{"formula": "monoclinic Ru₃CoAs₈", "sg": "No. 10", "xc": "r2SCAN", "reflectivity at 450 nm [%]": 48, "reflectivity at 550 nm [%]": 46, "reflectivity at 633 nm [%]": 45, "reflectivity at 650 nm [%]": 45}
{"formula": "monoclinic Zn₂Cu₃Ca₂", "sg": "No. 12", "xc": "r2SCAN", "bulk modulus B0 [GPa]": 59}
{"formula": "triclinic C₈H₉N₃O", "sg": "No. 2", "xc": "r2SCAN+rVV10", "energy offset between the first and second valence bands [eV]": 0.02}
{"formula": "tetragonal Cu₄Pd₅Co", "sg": "No. 123", "xc": "r2SCAN", "magnetization M [μB/atom]": 0.3}
{"formula": "cubic Ni₇Hf", "sg": "No. 225", "xc": "r2SCAN", "Bader volume averaged over Hf sites [Å3]": 11.6, "Bader volume averaged over Ni sites [Å3]": 11.6}
{"formula": "orthorhombic Co₂YCaSi₄", "sg": "No. 38", "xc": "r2SCAN", "Vzz(Ca) [×10²¹ V/m²]": 1.50, "ηQ(Ca)": 0.27, "size of the Ca NMR quadrupolar coupling CQ [MHz]": 1.48, "highest nuclear quadrupole resonance frequency of calcium [MHz]": 0.314, "Vzz(Y) [×10²¹ V/m²]": 3.68, "ηQ(Y)": 0.33}
{"formula": "tetragonal Rh₅ScCa₂Ge₂", "sg": "No. 127", "xc": "r2SCAN", "lightness in the CIE L*a*b* color space": 74, "a*": 1, "CIE 1976 b* coordinate": 10, "chroma (C*ab)": 10}
{"formula": "orthorhombic Zn₈Pt₃Sr₃", "sg": "No. 71", "xc": "r2SCAN", "Bader partial charge averaged over Sr sites [e]": 1.39, "Bader partial charge averaged over Pt sites [e]": -1.21, "Bader partial charge averaged over Zn sites [e]": -0.07}
{"formula": "hexagonal AuHf₄PN₂", "sg": "No. 187", "xc": "r2SCAN", "wavelength of the reflectance dip [nm]": 390, "reflectance at the dip [%]": 38}
{"formula": "akdalaite (Al₅O₈H)", "xc": "r2SCAN+SOC", "hole-band spin splitting [meV]": 0.00, "spin-splitting energy ΔE (CB) [meV]": 0.00}
{"formula": "tetragonal neptunium tetrachloride", "sg": "No. 141", "xc": "r2SCAN+U", "shortest Np–Cl bond length [angstrom]": 2.65}
{"formula": "orthorhombic Ra(OH)₂·H₂O", "sg": "No. 26", "xc": "r2SCAN+rVV10 shifted to the HSE06 gap", "static refractive index n(0)": 1.65, "electronic part of the relative permittivity (εel)": 2.72, "n(589 nm)": 1.66, "birefringence in the long-wavelength limit": 0.033, "Δn at 589 nm": 0.036, "Abbe's number": 63}
{"formula": "triclinic Sr₂MgZn₂Sn₂P₄O₁₆", "sg": "No. 1", "xc": "HSE06", "calculated Eg^dir [eV]": 2.76, "calculated band gap with SOC [eV]": 2.57, "calculated lowest direct energy gap with spin–orbit effects [eV]": 2.74}
{"formula": "Hf6PdSb2", "sg": "P-62m", "xc": "r2SCAN", "lightness in the CIE L*a*b* color space": 77, "a*": 0.00, "CIE 1976 b* coordinate": 3, "chroma (C*ab)": 3}
{"formula": "cubic Co₄Fe₃Mn", "sg": "No. 229", "xc": "r2SCAN", "C_abs/V of a small sphere in water (400–700 nm) [μm²/μm³]": 12, "C_abs/V of a small sphere in water (700–1350 nm) [μm²/μm³]": 5.2}
{"formula": "SrZnV2O7", "sg": "P21/c", "xc": "r2SCAN", "energy above the convex hull [meV atom⁻¹]": 0.0, "atomisation energy per atom [eV atom⁻¹]": 5.60, "volumetric mass density [g/cc]": 4.14}